Crystal & Symmetry & Case & Method & Remark & Result \\
\hline
AlInNSb(11-20) surface & P3m1, #156 & t_film = 3.9 Å & DFT-r2SCAN & - & mean NN distance 2.063 angstrom; slab thickness between the outermost nuclei 3.283 angstrom; shortest interatomic distance d_min 1.776 angstrom \\
ordered KTe0.5S1.5 & P21/c, #14 & Nb(Te) defect, 1/4 substitution & DFT-HSE06 & doubtful: the run may have ended in a false, metastable or unconverged electronic or spin state & calculated maximum gap around the Fermi energy 1.416 eV; calculated gap between the highest occupied and lowest unoccupied levels 0.000 eV; net spin magnetisation per cell 0.000 Bohr magnetons; maximum local spin moment 0.000 Bohr magnetons \\
Zr4GeC2As & - & (11-20) slab, ca. 8 Å thick, outermost zirconium exchanged for hafnium & DFT-r2SCAN & - & N(E) within ~0.2 eV of E_F 0.368 states/eV per atom \\
tetragonal scheelite bismuth vanadate(101) surface & - & t_film = 9.3 Å & r2SCAN+D3(BJ)-ATM & - & surface energy per unit area 0.55 J m-2 \\
Sn2InAg5Au4 & P3m1, #156 & Ga(Sn) defect (site 1 of 2), 1/8 substitution & WC & - & N(E) within ~0.4 eV of E_F 0.296 states/eV per atom \\
Nb3Te & Pm-3n & B substituting for Te, 1 in 8 & DFT-PBEsol & - & substitution energy 1.63 eV \\
BiLuO3(100) surface & Pnma, #62 & t_film = 12.2 Å & DFT-HSE06 & - & mean NN distance 2.154 angstrom; slab thickness between the outermost nuclei 11.01 angstrom; shortest interatomic distance d_min 2.099 angstrom \\
Ru7Rh2Ni & P3m1 & Co substituting for Ru (site 5 of 7), 14.3% Co & DFT-r2SCAN & - & N(E) within ~0.4 eV of E_F 0.977 states/eV per atom; DOS spin polarization near E_F -12.69 %; net spin magnetisation per cell 3.613 Bohr magnetons; maximum local spin moment 2.012 Bohr magnetons \\
ZnSr4(101) surface & I4/m, #87 & t_film = 11.2 Å & WC & doubtful: it includes the strain energy of another functional's geometry & surface energy per unit area 0.75 J m-2 \\
SnNb2Hf(100) surface & P21/m, #11 & t_film = 12.7 Å & DFT-r2SCAN & - & mean NN distance 2.827 angstrom; slab thickness between the outermost nuclei 11.40 angstrom; shortest interatomic distance d_min 2.696 angstrom \\
ordered AgCl0.5Br0.5(100) surface & Fmm2, #42 & t_film = 11.2 Å & DFT-r2SCAN & - & E_vac − E_VBM 6.41 eV \\
ScAgH4Cr2O10 & P-1, #2 & Mo(Cr) defect, 1/6 substitution & DSH & - & calculated maximum gap around the Fermi energy 4.453 eV; calculated gap between the highest occupied and lowest unoccupied levels 4.453 eV \\
CaP2O4H4 & C2/c, #15 & Cl(O) defect (2-fold site), 1/16 substitution & DD-RSH-CAM & - & calculated gap between the highest occupied and lowest unoccupied levels 5.009 eV; net spin magnetisation per cell 1 Bohr magnetons; maximum local spin moment 0.307 Bohr magnetons \\
Zr3GaO & Cmcm & - & DFT-r2SCAN & - & N(E) within ~0.2 eV of E_F 0.471 states/eV per atom \\
Cd5ZnSe3S3 & Pm, #6 & - & DFT-PBEsol & - & ΔH_f -0.60 eV per atom \\
potassium hexachloroniobate(IV) (K2NbCl6) & P4/mnc, #128 & - & DFT-r2SCAN & - & unit-cell parameter a 6.920 angstrom; c-axis lattice parameter 10.21 angstrom \\